Calculated properties

r2SCAN gives hexagonal YbLiAs [P6̄2m] (spin-paired calculation) a theoretical density of 7.02 g/cm^3, an atomization energy per atom of 3.36 eV per atom and an electronic density of states at the Fermi level N(EF) of 0.12 per eV per atom.
r2SCAN+rVV10 predicts that hexagonal PtCs₂ [P6₃/mmc] has a theoretical density of 7.08 g/cm^3 and an atomization energy per atom of 2.65 eV per atom.
r2SCAN gives monoclinic IrNaTe₄ [P2₁/c] a theoretical density of 7.43 g/cm^3 and an atomization energy per atom of 3.27 eV per atom.
r2SCAN+rVV10 gives tetragonal ThNTe [I4/mmm] a theoretical density of 8.34 g/cm^3 and an atomization energy per atom of 6.29 eV per atom.
BEEF-vdW predicts that cubic SnPd₃ [Pm3̄m] has a theoretical density of 10.77 g/cm^3 and an electronic density of states at the Fermi level N(EF) of 0.21 per eV per atom.
r2SCAN predicts that hexagonal Ru₃YB₂ [P6/mmm] (spin-paired calculation) has a theoretical density of 8.76 g/cm^3, an atomization energy per atom of 6.40 eV per atom and an electronic density of states at the Fermi level N(EF) of 0.60 per eV per atom.
r2SCAN+rVV10 gives monoclinic Mg₃SbAs [C2/m] a theoretical density of 3.44 g/cm^3, a decomposition energy ΔEd (compound minus competing phases) of 10 meV atom⁻¹ and an atomization energy per atom of 2.89 eV per atom.
r2SCAN+rVV10 predicts that monoclinic SnTl₄Se₃S [Cc] has a theoretical density of 7.44 g/cm^3, a decomposition energy ΔEd (compound minus competing phases) of 9 meV atom⁻¹ and an atomization energy per atom of 3.15 eV per atom.
r2SCAN gives monoclinic CuBaN [C2/c] a theoretical density of 5.76 g/cm^3, a decomposition energy ΔEd (compound minus competing phases) of -40 meV atom⁻¹, an atomization energy per atom of 4.06 eV per atom and an electronic density of states at the Fermi level N(EF) of 0.02 per eV per atom.
r2SCAN+U gives triclinic Mo₇O₄₃P₁₂ [P1] a theoretical density of 3.34 g/cm^3 and a decomposition energy ΔEd (compound minus competing phases) of 39 meV atom⁻¹.
PBE gives tetragonal CuCs₅O₃ [P4/mmm] a theoretical density of 4.70 g/cm^3, a decomposition energy ΔEd (compound minus competing phases) of 66 meV atom⁻¹ and an atomization energy per atom of 2.75 eV per atom.
PBE predicts that orthorhombic ordered Gd₃Mg₀.₅Zn₀.₅Al [Cmm2] has a theoretical density of 6.62 g/cm^3, a decomposition energy ΔEd (compound minus competing phases) of 44 meV atom⁻¹, an atomization energy per atom of 3.38 eV per atom and an electronic density of states at the Fermi level N(EF) of 1.25 per eV per atom.
As measured, Al2MgH8 (P-3m1) has a density of 1.1 g/cm³. vdW-DF-cx gives monoclinic Al₂MgH₈ [P2] a theoretical density of 1.40 g/cm^3.
r2SCAN predicts that cubic Y₃GdS₃ [Pm3̄m] has a theoretical density of 5.19 g/cm^3, a decomposition energy ΔEd (compound minus competing phases) of 44 meV atom⁻¹, an atomization energy per atom of 5.50 eV per atom and an electronic density of states at the Fermi level N(EF) of 0.36 per eV per atom.
r2SCAN+rVV10 gives monoclinic MoOCl [P2₁/m] a theoretical density of 5.00 g/cm^3 and an atomization energy per atom of 4.72 eV per atom.
As measured, K2SiO3 (phase not stated) has a density of 2.27 g/cm³. r2SCAN predicts that orthorhombic K₂SiO₃ [Cmcm] has a theoretical density of 2.59 g/cm^3, a decomposition energy ΔEd (compound minus competing phases) of 20 meV atom⁻¹ and an atomization energy per atom of 5.00 eV per atom.
r2SCAN+rVV10 gives RhTeCl [P-3m1] a theoretical density of 6.32 g/cm^3, a decomposition energy ΔEd (compound minus competing phases) of 17 meV atom⁻¹ and an atomization energy per atom of 3.90 eV per atom.
r2SCAN gives orthorhombic Th₂RbSe₆ [Immm] a theoretical density of 6.28 g/cm^3 and an electronic density of states at the Fermi level N(EF) of 0.083 per eV per atom.
vdW-DF-cx gives NaCaBiI6 [P312] a theoretical density of 4.79 g/cm^3.
r2SCAN+U gives monoclinic MoLiF₄ [P2₁/c] a theoretical density of 4.13 g/cm^3 and a decomposition energy ΔEd (compound minus competing phases) of 15 meV atom⁻¹.
r2SCAN predicts that NaAgZn2F6 [Fm-3m] has a theoretical density of 4.94 g/cm^3, a decomposition energy ΔEd (compound minus competing phases) of 55 meV atom⁻¹ and an atomization energy per atom of 3.56 eV per atom.
r2SCAN+U predicts that rhombohedral MoScO₃ [R3c] has a theoretical density of 5.27 g/cm^3 and a decomposition energy ΔEd (compound minus competing phases) of 28 meV atom⁻¹.
PBE gives La3ScAs5 [P63/mcm] a theoretical density of 6.42 g/cm^3, a decomposition energy ΔEd (compound minus competing phases) of 58 meV atom⁻¹, an atomization energy per atom of 4.82 eV per atom and an electronic density of states at the Fermi level N(EF) of 0.29 per eV per atom.
r2SCAN predicts that Ag₃BO₃-II has a theoretical density of 6.25 g/cm^3 and an atomization energy per atom of 4.32 eV per atom.
Experiment gives TiCl3 (hexagonal) a density of 2.64 g/cm³ (298 K). r2SCAN+U+rVV10 gives monoclinic TiCl₃ [C2/m] a theoretical density of 2.64 g/cm^3 and a decomposition energy ΔEd (compound minus competing phases) of -106 meV atom⁻¹.
PBE predicts that tetragonal MnCuSeI [P4/nmm] has a theoretical density of 4.67 g/cm^3, a decomposition energy ΔEd (compound minus competing phases) of 15 meV atom⁻¹ and an atomization energy per atom of 3.17 eV per atom.
PBE gives orthorhombic InAu₂Nd [Cmcm] (spin-paired calculation) a theoretical density of 11.44 g/cm^3 and an electronic density of states at the Fermi level N(EF) of 0.54 per eV per atom.
r2SCAN+rVV10 predicts that orthorhombic In₃BrCl₂ [Cmcm] has a theoretical density of 4.71 g/cm^3, a decomposition energy ΔEd (compound minus competing phases) of 6 meV atom⁻¹ and an atomization energy per atom of 2.92 eV per atom.
r2SCAN gives tetragonal Fe₂CaSi₂ [I4/mmm] a theoretical density of 4.42 g/cm^3, an atomization energy per atom of 4.50 eV per atom and an electronic density of states at the Fermi level N(EF) of 0.39 per eV per atom.
r2SCAN+rVV10 gives tetragonal CuAgKF₄ [I4̄m2] a theoretical density of 4.39 g/cm^3 and an atomization energy per atom of 3.59 eV per atom.
r2SCAN gives monoclinic K₂Cu₂CdC₆N₆ [C2/m] a theoretical density of 2.53 g/cm^3 and an atomization energy per atom of 4.92 eV per atom.
r2SCAN gives orthorhombic CrLiKO₄ [I222] a theoretical density of 2.46 g/cm^3, a decomposition energy ΔEd (compound minus competing phases) of 74 meV atom⁻¹ and an atomization energy per atom of 4.55 eV per atom.